DFT results

Within scalar-relativistic PBE0, an isolated pair of neutral P and Ti atoms (lowest electronic state found, classical scattering by the repulsive part of the potential, by centre-of-mass energy) (remark: not checked against measurements) is found to have an elastic momentum-transfer cross section Q$_{m}$ at 100 eV of 3.16 Å², an elastic momentum-transfer cross section Q$_{m}$ at 300 eV of 1.88 Å², an elastic momentum-transfer cross section Q$_{m}$ at 1000 eV of 0.849 Å² and an elastic momentum-transfer cross section Q$_{m}$ at 3000 eV of 0.375 Å².
a free pair of neutral nitrogen and bromine atoms (lowest-lying state found, classical elastic scattering, repulsive part of the interaction, vs. relative kinetic energy) was studied in scalar-relativistic ωB97M-V (remark: not checked against measurements), where its elastic momentum-transfer cross section Q$_{m}$ at 100 eV equals 2.52 Å², its elastic momentum-transfer cross section Q$_{m}$ at 300 eV equals 1.47 Å², its elastic momentum-transfer cross section Q$_{m}$ at 1000 eV equals 0.669 Å² and its elastic momentum-transfer cross section Q$_{m}$ at 3000 eV equals 0.292 Å².
Within scalar-relativistic r²SCAN, an isolated pair of neutral P and Sr atoms (lowest electronic state found, classical scattering by the repulsive part of the potential, by centre-of-mass energy) (remark: not checked against measurements) is found to have an elastic momentum-transfer cross section Q$_{m}$ at 100 eV of 4.03 Å², an elastic momentum-transfer cross section Q$_{m}$ at 300 eV of 2.34 Å², an elastic momentum-transfer cross section Q$_{m}$ at 1000 eV of 1.11 Å² and an elastic momentum-transfer cross section Q$_{m}$ at 3000 eV of 0.521 Å².
Within scalar-relativistic MP2, a free pair of neutral potassium and gold atoms (lowest-lying state found, classical elastic scattering, repulsive part of the interaction, vs. relative kinetic energy) (remark: not checked against measurements) is found to have an elastic momentum-transfer cross section Q$_{m}$ at 100 eV of 4.40 Å², an elastic momentum-transfer cross section Q$_{m}$ at 300 eV of 2.75 Å² and an elastic momentum-transfer cross section Q$_{m}$ at 1000 eV of 1.52 Å².
an isolated pair of neutral F and Mn atoms (lowest electronic state found, classical scattering by the repulsive part of the potential, by centre-of-mass energy) was studied in scalar-relativistic LDA (remark: not checked against measurements), where its elastic momentum-transfer cross section Q$_{m}$ at 100 eV equals 2.13 Å², its elastic momentum-transfer cross section Q$_{m}$ at 300 eV equals 1.22 Å², its elastic momentum-transfer cross section Q$_{m}$ at 1000 eV equals 0.616 Å² and its elastic momentum-transfer cross section Q$_{m}$ at 3000 eV equals 0.270 Å².
a free pair of neutral hydrogen and lithium atoms (lowest-lying state found, classical elastic scattering, repulsive part of the interaction, vs. relative kinetic energy) was studied in scalar-relativistic LDA (remark: not checked against measurements), where its elastic momentum-transfer cross section Q$_{m}$ at 100 eV equals 0.213 Å² and its elastic momentum-transfer cross section Q$_{m}$ at 300 eV equals 0.0570 Å².
Within scalar-relativistic ωB97M-V, an isolated pair of neutral Sc and Zn atoms (lowest electronic state found, classical scattering by the repulsive part of the potential, by centre-of-mass energy) (remark: not checked against measurements) is found to have an elastic momentum-transfer cross section Q$_{m}$ at 100 eV of 3.47 Å², an elastic momentum-transfer cross section Q$_{m}$ at 300 eV of 2.02 Å², an elastic momentum-transfer cross section Q$_{m}$ at 1000 eV of 1.05 Å² and an elastic momentum-transfer cross section Q$_{m}$ at 3000 eV of 0.532 Å².
a free pair of neutral boron and mercury atoms (lowest-lying state found, classical elastic scattering, repulsive part of the interaction, vs. relative kinetic energy) was studied in scalar-relativistic MP2 (remark: not checked against measurements), where its elastic momentum-transfer cross section Q$_{m}$ at 100 eV equals 2.74 Å², its elastic momentum-transfer cross section Q$_{m}$ at 300 eV equals 1.61 Å², its elastic momentum-transfer cross section Q$_{m}$ at 1000 eV equals 0.775 Å² and its elastic momentum-transfer cross section Q$_{m}$ at 3000 eV equals 0.350 Å².
Within scalar-relativistic Hartree-Fock, a free pair of neutral strontium and gold atoms (lowest-lying state found, classical elastic scattering, repulsive part of the interaction, vs. relative kinetic energy) (remark: not checked against measurements) is found to have an elastic momentum-transfer cross section Q$_{m}$ at 100 eV of 5.26 Å², an elastic momentum-transfer cross section Q$_{m}$ at 300 eV of 3.40 Å², an elastic momentum-transfer cross section Q$_{m}$ at 1000 eV of 1.97 Å² and an elastic momentum-transfer cross section Q$_{m}$ at 3000 eV of 1.08 Å².
an isolated pair of neutral Ca and Sb atoms (lowest electronic state found, classical scattering by the repulsive part of the potential, by centre-of-mass energy) was studied in scalar-relativistic LDA (remark: not checked against measurements), where its elastic momentum-transfer cross section Q$_{m}$ at 100 eV equals 4.74 Å², its elastic momentum-transfer cross section Q$_{m}$ at 300 eV equals 2.81 Å², its elastic momentum-transfer cross section Q$_{m}$ at 1000 eV equals 1.43 Å² and its elastic momentum-transfer cross section Q$_{m}$ at 3000 eV equals 0.712 Å².
Within scalar-relativistic ωB97M-V, a free pair of neutral tellurium and rhenium atoms (lowest-lying state found, classical elastic scattering, repulsive part of the interaction, vs. relative kinetic energy) (remark: not checked against measurements) is found to have an elastic momentum-transfer cross section Q$_{m}$ at 100 eV of 5.77 Å², an elastic momentum-transfer cross section Q$_{m}$ at 300 eV of 3.74 Å², an elastic momentum-transfer cross section Q$_{m}$ at 1000 eV of 2.14 Å² and an elastic momentum-transfer cross section Q$_{m}$ at 3000 eV of 1.20 Å².
Within scalar-relativistic MP2, a free pair of neutral calcium and gold atoms (lowest-lying state found, classical elastic scattering, repulsive part of the interaction, vs. relative kinetic energy) (remark: not checked against measurements) is found to have an elastic momentum-transfer cross section Q$_{m}$ at 100 eV of 4.42 Å².
a free pair of neutral cesium and lead atoms (lowest-lying state found, classical elastic scattering, repulsive part of the interaction, vs. relative kinetic energy) was studied in scalar-relativistic LDA (remark: not checked against measurements), where its elastic momentum-transfer cross section Q$_{m}$ at 100 eV equals 6.45 Å², its elastic momentum-transfer cross section Q$_{m}$ at 300 eV equals 4.12 Å², its elastic momentum-transfer cross section Q$_{m}$ at 1000 eV equals 2.38 Å² and its elastic momentum-transfer cross section Q$_{m}$ at 3000 eV equals 1.32 Å².
Within scalar-relativistic ωB97M-V, an isolated pair of neutral N and Xe atoms (lowest electronic state found, classical scattering by the repulsive part of the potential, by centre-of-mass energy) (remark: not checked against measurements) is found to have an elastic momentum-transfer cross section Q$_{m}$ at 100 eV of 3.20 Å², an elastic momentum-transfer cross section Q$_{m}$ at 300 eV of 1.85 Å², an elastic momentum-transfer cross section Q$_{m}$ at 1000 eV of 0.874 Å² and an elastic momentum-transfer cross section Q$_{m}$ at 3000 eV of 0.388 Å².
a free pair of neutral rhodium and tungsten atoms (lowest-lying state found, classical elastic scattering, repulsive part of the interaction, vs. relative kinetic energy) was studied in scalar-relativistic CCSD(T) (remark: not checked against measurements), where its elastic momentum-transfer cross section Q$_{m}$ at 100 eV equals 4.74 Å².
Within scalar-relativistic CCSD(T), a free pair of neutral nickel and lutetium atoms (lowest-lying state found, classical elastic scattering, repulsive part of the interaction, vs. relative kinetic energy) (remark: not checked against measurements; less sure, as one determinant describes the pair poorly) is found to have an elastic momentum-transfer cross section Q$_{m}$ at 100 eV of 3.91 Å² and an elastic momentum-transfer cross section Q$_{m}$ at 300 eV of 2.58 Å².
an isolated pair of neutral Ne and Au atoms (lowest electronic state found, classical scattering by the repulsive part of the potential, by centre-of-mass energy) was studied in scalar-relativistic MP2 (remark: not checked against measurements), where its elastic momentum-transfer cross section Q$_{m}$ at 100 eV equals 3.54 Å², its elastic momentum-transfer cross section Q$_{m}$ at 300 eV equals 2.14 Å², its elastic momentum-transfer cross section Q$_{m}$ at 1000 eV equals 1.11 Å² and its elastic momentum-transfer cross section Q$_{m}$ at 3000 eV equals 0.548 Å².
a free pair of neutral manganese and niobium atoms (lowest-lying state found, classical elastic scattering, repulsive part of the interaction, vs. relative kinetic energy) was studied in scalar-relativistic PBE0 (remark: not checked against measurements), where its elastic momentum-transfer cross section Q$_{m}$ at 100 eV equals 3.48 Å², its elastic momentum-transfer cross section Q$_{m}$ at 300 eV equals 2.30 Å², its elastic momentum-transfer cross section Q$_{m}$ at 1000 eV equals 1.34 Å² and its elastic momentum-transfer cross section Q$_{m}$ at 3000 eV equals 0.695 Å².
a free pair of neutral palladium and platinum atoms (lowest-lying state found, classical elastic scattering, repulsive part of the interaction, vs. relative kinetic energy) was studied in scalar-relativistic MP2 (remark: not checked against measurements), where its elastic momentum-transfer cross section Q$_{m}$ at 100 eV equals 5.24 Å².
Within scalar-relativistic LDA, a free pair of neutral gallium and silver atoms (lowest-lying state found, classical elastic scattering, repulsive part of the interaction, vs. relative kinetic energy) (remark: not checked against measurements) is found to have an elastic momentum-transfer cross section Q$_{m}$ at 100 eV of 4.36 Å², an elastic momentum-transfer cross section Q$_{m}$ at 300 eV of 2.80 Å², an elastic momentum-transfer cross section Q$_{m}$ at 1000 eV of 1.52 Å² and an elastic momentum-transfer cross section Q$_{m}$ at 3000 eV of 0.811 Å².
a free pair of neutral scandium and iodine atoms (lowest-lying state found, classical elastic scattering, repulsive part of the interaction, vs. relative kinetic energy) was studied in scalar-relativistic MP2 (remark: not checked against measurements), where its elastic momentum-transfer cross section Q$_{m}$ at 100 eV equals 4.99 Å², its elastic momentum-transfer cross section Q$_{m}$ at 300 eV equals 2.97 Å² and its elastic momentum-transfer cross section Q$_{m}$ at 1000 eV equals 1.48 Å².
Within scalar-relativistic CCSD(T), a free pair of neutral sulfur and rubidium atoms (lowest-lying state found, classical elastic scattering, repulsive part of the interaction, vs. relative kinetic energy) (remark: not checked against measurements) is found to have an elastic momentum-transfer cross section Q$_{m}$ at 100 eV of 4.09 Å², an elastic momentum-transfer cross section Q$_{m}$ at 300 eV of 2.39 Å², an elastic momentum-transfer cross section Q$_{m}$ at 1000 eV of 1.13 Å² and an elastic momentum-transfer cross section Q$_{m}$ at 3000 eV of 0.535 Å².
Within scalar-relativistic PBE0, a free pair of neutral magnesium and cadmium atoms (lowest-lying state found, classical elastic scattering, repulsive part of the interaction, vs. relative kinetic energy) (remark: not checked against measurements) is found to have an elastic momentum-transfer cross section Q$_{m}$ at 100 eV of 3.70 Å², an elastic momentum-transfer cross section Q$_{m}$ at 300 eV of 2.22 Å², an elastic momentum-transfer cross section Q$_{m}$ at 1000 eV of 1.08 Å² and an elastic momentum-transfer cross section Q$_{m}$ at 3000 eV of 0.517 Å².
Within scalar-relativistic CCSD(T), a free pair of neutral argon and thallium atoms (lowest-lying state found, classical elastic scattering, repulsive part of the interaction, vs. relative kinetic energy) (remark: not checked against measurements) is found to have an elastic momentum-transfer cross section Q$_{m}$ at 100 eV of 4.79 Å², an elastic momentum-transfer cross section Q$_{m}$ at 300 eV of 2.87 Å² and an elastic momentum-transfer cross section Q$_{m}$ at 1000 eV of 1.55 Å².
an isolated pair of neutral Ga and Pt atoms (lowest electronic state found, classical scattering by the repulsive part of the potential, by centre-of-mass energy) was studied in scalar-relativistic LDA (remark: not checked against measurements), where its elastic momentum-transfer cross section Q$_{m}$ at 100 eV equals 4.54 Å², its elastic momentum-transfer cross section Q$_{m}$ at 300 eV equals 2.98 Å², its elastic momentum-transfer cross section Q$_{m}$ at 1000 eV equals 1.69 Å² and its elastic momentum-transfer cross section Q$_{m}$ at 3000 eV equals 0.951 Å².
Within scalar-relativistic Hartree-Fock, a free pair of neutral lithium and sodium atoms (lowest-lying state found, classical elastic scattering, repulsive part of the interaction, vs. relative kinetic energy) (remark: not checked against measurements) is found to have an elastic momentum-transfer cross section Q$_{m}$ at 100 eV of 1.25 Å², an elastic momentum-transfer cross section Q$_{m}$ at 300 eV of 0.540 Å², an elastic momentum-transfer cross section Q$_{m}$ at 1000 eV of 0.167 Å² and an elastic momentum-transfer cross section Q$_{m}$ at 3000 eV of 0.0506 Å².
a free pair of neutral carbon and rhodium atoms (lowest-lying state found, classical elastic scattering, repulsive part of the interaction, vs. relative kinetic energy) was studied in scalar-relativistic MP2 (remark: not checked against measurements; far from CCSD(T), as second order isn't enough), where its elastic momentum-transfer cross section Q$_{m}$ at 100 eV equals 2.27 Å², its elastic momentum-transfer cross section Q$_{m}$ at 300 eV equals 1.43 Å², its elastic momentum-transfer cross section Q$_{m}$ at 1000 eV equals 0.695 Å² and its elastic momentum-transfer cross section Q$_{m}$ at 3000 eV equals 0.306 Å².
a free pair of neutral helium and bismuth atoms (lowest-lying state found, classical elastic scattering, repulsive part of the interaction, vs. relative kinetic energy) was studied in scalar-relativistic MP2 (remark: not checked against measurements), where its elastic momentum-transfer cross section Q$_{m}$ at 100 eV equals 2.02 Å², its elastic momentum-transfer cross section Q$_{m}$ at 300 eV equals 1.03 Å², its elastic momentum-transfer cross section Q$_{m}$ at 1000 eV equals 0.436 Å² and its elastic momentum-transfer cross section Q$_{m}$ at 3000 eV equals 0.172 Å².
a free pair of neutral hydrogen and hafnium atoms (lowest-lying state found, classical elastic scattering, repulsive part of the interaction, vs. relative kinetic energy) was studied in scalar-relativistic r²SCAN (remark: not checked against measurements), where its elastic momentum-transfer cross section Q$_{m}$ at 100 eV equals 1.17 Å², its elastic momentum-transfer cross section Q$_{m}$ at 300 eV equals 0.569 Å², its elastic momentum-transfer cross section Q$_{m}$ at 1000 eV equals 0.222 Å² and its elastic momentum-transfer cross section Q$_{m}$ at 3000 eV equals 0.0821 Å².
an isolated pair of neutral Fe and W atoms (lowest electronic state found, classical scattering by the repulsive part of the potential, by centre-of-mass energy) was studied in scalar-relativistic ωB97M-V (remark: not checked against measurements), where its elastic momentum-transfer cross section Q$_{m}$ at 100 eV equals 3.84 Å², its elastic momentum-transfer cross section Q$_{m}$ at 300 eV equals 2.57 Å², its elastic momentum-transfer cross section Q$_{m}$ at 1000 eV equals 1.53 Å² and its elastic momentum-transfer cross section Q$_{m}$ at 3000 eV equals 0.854 Å².
Within scalar-relativistic PBE0, a free pair of neutral argon and zirconium atoms (lowest-lying state found, classical elastic scattering, repulsive part of the interaction, vs. relative kinetic energy) (remark: not checked against measurements) is found to have an elastic momentum-transfer cross section Q$_{m}$ at 100 eV of 4.25 Å², an elastic momentum-transfer cross section Q$_{m}$ at 300 eV of 2.51 Å², an elastic momentum-transfer cross section Q$_{m}$ at 1000 eV of 1.24 Å² and an elastic momentum-transfer cross section Q$_{m}$ at 3000 eV of 0.591 Å².
a free pair of neutral barium and hafnium atoms (lowest-lying state found, classical elastic scattering, repulsive part of the interaction, vs. relative kinetic energy) was studied in scalar-relativistic ωB97M-V (remark: not checked against measurements), where its elastic momentum-transfer cross section Q$_{m}$ at 100 eV equals 5.88 Å², its elastic momentum-transfer cross section Q$_{m}$ at 300 eV equals 3.75 Å², its elastic momentum-transfer cross section Q$_{m}$ at 1000 eV equals 2.13 Å² and its elastic momentum-transfer cross section Q$_{m}$ at 3000 eV equals 1.20 Å².